Computed values

compound  case  functional  remark  result
Co(tmeda)Cl2* + B* → Co(tmeda)Cl* + BCl* on the Co(0001) surface  tmeda: tetramethylethylenediamine  harmonic transition-state theory on r2SCAN+rVV10//rev-vdW-DF2  the same calculation in rev-vdW-DF2 missed its lab check on barriers; a pose with a barely broken bond is lower; its magnetic state may differ from rev-vdW-DF2's; the path may not begin at the reactant's pose; only an estimate, as no saddle converged; further bonds break past the saddle  300 °C reverse rate constant per site at unit coverages, log10(k/s⁻¹) 1.4
surface reaction CH3OH(ads) + F(ads) → CH3O(ads) + HF(ads) on Ir(211) bearing 12.8 preadsorbed F per nm²  1.09 nm² cell  harmonic transition-state theory on rev-vdW-DF2  this method missed its lab check on clean surfaces' barriers; the layer rearranges into a higher form than its reference, and a lower one may exist; an adsorbed state may be short-lived  300 °C reverse rate constant per site at unit coverages, log10(k/s⁻¹) 13.1
the reaction SiH2Cl2* → SiH2Cl* + Cl* on Si-terminated PtSi(011) (axes b < a < c) precovered with 6.3 Cl per nm²  1.58 nm² cell  harmonic transition-state theory on r2SCAN+rVV10//rev-vdW-DF2  the same calculation in rev-vdW-DF2 missed its lab check on clean surfaces' barriers; the layer rearranges into a higher form than its reference, and a lower one may exist; the surface itself rearranges; the barrier may be too high, as the path starts above the reactants' lowest state  300 °C reverse rate constant per site at unit coverages, log10(k/s⁻¹) -0.9
elementary step NiCl2* → NiCl* + Cl* on NiAl(110) (Al/Ni termination, H precoverage 12.8 nm⁻²)  0.94 nm² cell  harmonic transition-state theory on optB88-vdW//rev-vdW-DF2  the same calculation in rev-vdW-DF2 missed its lab check on clean surfaces' barriers; the barrier may be too high, as the path starts above the reactants' lowest state; the saddle has no imaginary mode on a rigid slab; the layer rearranges into a higher form than its reference, and a lower one may exist  300 °C reverse rate constant per site at unit coverages, log10(k/s⁻¹) 8.4; log10 of the reactive uptake coefficient at 300 °C, excluding site blocking by the layer 0.0
dissociation of adsorbed HCOOH to adsorbed HCO and OH on the Ru(0001) surface with CH2CHCH2 preadsorbed at a coverage of 2.9 nm⁻²  1.02 nm² cell  harmonic transition-state theory on rev-vdW-DF2  this method missed its lab check on clean surfaces' barriers; an adsorbed state may be short-lived  300 °C reverse rate constant per site at unit coverages, log10(k/s⁻¹) 5.5
elementary step CoCl2* → CoCl* + Cl* on CoAl(110) (Al/Co termination, Co precoverage 17.6 nm⁻²)  0.91 nm² cell  harmonic transition-state theory on r2SCAN+rVV10//rev-vdW-DF2  the same calculation in rev-vdW-DF2 missed its lab check on clean surfaces' barriers; the energy of spin polarization is rev-vdW-DF2's; an adsorbed state may be short-lived; the barrier may be too high, as the path starts above the reactants' lowest state; the slab's lower magnetic state isn't used; may be off by tenths of an eV, from the treatment of spin  300 °C reverse rate constant per site at unit coverages, log10(k/s⁻¹) 7.9
the reaction SiH4* → SiH3* + H* on Si-terminated Mo3Si(110) precovered with 7.4 Br per nm²  1.35 nm² cell  harmonic transition-state theory on rev-vdW-DF2  this method missed its lab check on clean surfaces' barriers; the layer rearranges into a higher form than its reference, and a lower one may exist; an adsorbed state may be short-lived  300 °C reverse rate constant per site at unit coverages, log10(k/s⁻¹) 10.3
I loss from SiI3* to give SiI2* and I* on the Si-terminated (210) facet of HfSi (axis convention b < c < a)  -  harmonic transition-state theory on rev-vdW-DF2  this method missed its lab check on barriers; further bonds break past the saddle  300 °C reverse rate constant per site at unit coverages, log10(k/s⁻¹) 8.6
elementary step SiH2I2* → SiHI2* + H* on NiSi(111) (Ni/Si termination, Cl precoverage 6.9 nm⁻²)  1.16 nm² cell  harmonic transition-state theory on rev-vdW-DF2  this method missed its lab check on clean surfaces' barriers; the layer rearranges into a higher form than its reference, and a lower one may exist  300 °C reverse rate constant per site at unit coverages, log10(k/s⁻¹) 9.0
cleavage of CH3N* into CH3* and N* on the Al/Cu-terminated (101) surface of θ-phase CuAl2  -  harmonic transition-state theory on RPBE//rev-vdW-DF2  the surface itself rearranges; a lower minimum than the products' lies just after the saddle  300 °C reverse rate constant per site at unit coverages, log10(k/s⁻¹) -8.1
Si2H6* → SiH3SiH2* + H* step on Si-terminated CoSi2(111) at a PF3 precoverage of 1.8 nm⁻²  1.12 nm² cell  harmonic transition-state theory on RPBE//rev-vdW-DF2  an adsorbed state may be short-lived; the barrier may be far too high, as the top wasn't joined to the reactant; no saddle, as the path falls straight to the products  300 °C reverse rate constant per site at unit coverages, log10(k/s⁻¹) 3.2
Al(CH3)3Cl(a) + Rh(CO)2(a) → Al(CH3)2Cl(a) + Rh(CH3)(CO)2(a) on a Rh(100) surface  -  harmonic transition-state theory on rev-vdW-DF2  this method missed its lab check on barriers; the path may rise further; only an estimate, as no saddle converged; further bonds break past the saddle  300 °C reverse rate constant per site at unit coverages, log10(k/s⁻¹) -0.1
Al(CH3)3* → Al(CH3)2* + CH3* on CH2CHCH2-precovered (2.9 nm⁻²) Al/Ir-terminated IrAl(110)  1.02 nm² cell  harmonic transition-state theory on r2SCAN+rVV10//rev-vdW-DF2  the same calculation in rev-vdW-DF2 missed its lab check on clean surfaces' barriers; no saddle, as the path falls straight to the products  300 °C reverse rate constant per site at unit coverages, log10(k/s⁻¹) 5.6; log10 of the reactive uptake coefficient at 300 °C, excluding site blocking by the layer 0.0
elementary step SiH2I2* → SiH2I* + I* on CoSi(100) (Co/Si termination, Cl precoverage 8.5 nm⁻²)  1.17 nm² cell  harmonic transition-state theory on RPBE//rev-vdW-DF2  the surface itself rearranges; the layer rearranges into a higher form than its reference, and a lower one may exist; the saddle has no imaginary mode on a rigid slab; the barrier may be too low, as DFT didn't follow the whole path  300 °C reverse rate constant per site at unit coverages, log10(k/s⁻¹) 4.6
loss of one H atom from adsorbed H2O to the Mo(321) surface, leaving OH* and H*, at a CH2CHCH2 precoverage of 2.7 per nm²  1.11 nm² cell  harmonic transition-state theory on r2SCAN+rVV10//rev-vdW-DF2  the same calculation in rev-vdW-DF2 missed its lab check on clean surfaces' barriers  300 °C reverse rate constant per site at unit coverages, log10(k/s⁻¹) -4.8
splitting of SiI3N(CH3)2* into N(CH3)2* and SiI3* on the scandium/silicon-terminated (010) face of ScSi (c the shortest axis, b the longest)  -  harmonic transition-state theory on rev-vdW-DF2  this method missed its lab check on barriers; it probably has a faster way to split; only an estimate, as no saddle converged; a reactant or product has no intact minimum  300 °C reverse rate constant per site at unit coverages, log10(k/s⁻¹) -9.6
the reaction AlH2(EtCp)* → AlH2* + (EtCp)* on Al/Ru-terminated RuAl(110)  -  harmonic transition-state theory on rev-vdW-DF2  this method missed its lab check on barriers; close to its periodic image, so may depend on the cell's size; the barrier may be too low, as DFT didn't follow the whole path  300 °C reverse rate constant per site at unit coverages, log10(k/s⁻¹) 2.8; common logarithm of the reaction probability per molecule striking the surface from the gas at 300 °C 0.0
reaction Al(CH3CH(CH2)CH3)(MeCp)* → Al(CH3CH(CH2)CH3)* + (MeCp)* on Al-terminated D023-ZrAl3(110)  -  harmonic transition-state theory on RPBE//rev-vdW-DF2  no saddle, as the path falls straight to the products  300 °C reverse rate constant per site at unit coverages, log10(k/s⁻¹) 8.6
reaction Si2H6* → SiH3SiH2* + H* on Si-terminated IrSi(011) (axes b < a < c) precovered with 2.5 CH2CHCH2 per nm²  1.57 nm² cell  harmonic transition-state theory on optB88-vdW//rev-vdW-DF2  the same calculation in rev-vdW-DF2 missed its lab check on clean surfaces' barriers; the saddle has no imaginary mode on a rigid slab; the saddle is mainly another motion than the bond's breaking  300 °C reverse rate constant per site at unit coverages, log10(k/s⁻¹) -3.3; log10 of the reactive uptake coefficient at 300 °C, excluding site blocking by the layer -1.4
the reaction TiCpCl3* + SiCl3* → TiCpCl2* + SiCl4* on Si/Ti-terminated Ti5Si3(0001)  -  harmonic transition-state theory on rev-vdW-DF2  this method missed its lab check on barriers; the program warned about an electronic state; an adsorbate's ring lies on the surface, and has nearly left its metal; close to its periodic image, so may depend on the cell's size; only an estimate, as no saddle converged  300 °C reverse rate constant per site at unit coverages, log10(k/s⁻¹) -4.6
surface reaction SiH4_ad → SiH3_ad + H_ad on Si-terminated TaSi2(10-12) in the presence of 6.5 coadsorbed I per nm²  1.53 nm² cell  harmonic transition-state theory on r2SCAN+rVV10//rev-vdW-DF2  the same calculation in rev-vdW-DF2 missed its lab check on clean surfaces' barriers; the surface itself rearranges; the layer rearranges into a higher form than its reference, and a lower one may exist; an adsorbed state may be short-lived; the barrier may be far too high, as the path may not begin at the reactant's lowest pose; the search may have missed a lower arrangement of the layer; getting through the layer probably has a higher barrier  300 °C reverse rate constant per site at unit coverages, log10(k/s⁻¹) 11.4
reaction AlH(CH3)2* → AlH(CH3)* + CH3* on Al-terminated Al3Ti(110) whose surface already holds 3.6 CH3CH(CH3)O per nm²  1.4 nm² cell  harmonic transition-state theory on rev-vdW-DF2  this method missed its lab check on clean surfaces' barriers; the layer rearranges into a higher form than its reference, and a lower one may exist; only an estimate, as no saddle converged; may be too fast, as any rise to the separated fragments isn't counted  300 °C reverse rate constant per site at unit coverages, log10(k/s⁻¹) 6.3
splitting of surface-bound Ta(CO)2 into surface-bound Ta(CO) and CO on the nitrogen-terminated (10-11) face of the epsilon phase of TaN  -  harmonic transition-state theory on optB88-vdW//rev-vdW-DF2  the same calculation in rev-vdW-DF2 missed its lab check on barriers; a lower minimum than the products' lies just after the saddle  300 °C reverse rate constant per site at unit coverages, log10(k/s⁻¹) 13.1
the reaction SiH2Cl2* → SiHCl2* + H* on Ni-terminated δ-Ni2Si(100) (axes b < a < c) precovered with 22.9 Ni per nm²  1.05 nm² cell  harmonic transition-state theory on optB88-vdW//rev-vdW-DF2  the same calculation in rev-vdW-DF2 missed its lab check on clean surfaces' barriers; the saddle is mainly another motion than the bond's breaking  300 °C reverse rate constant per site at unit coverages, log10(k/s⁻¹) -3.5; common logarithm of the reaction probability per molecule striking the surface from the gas at 300 °C 0.0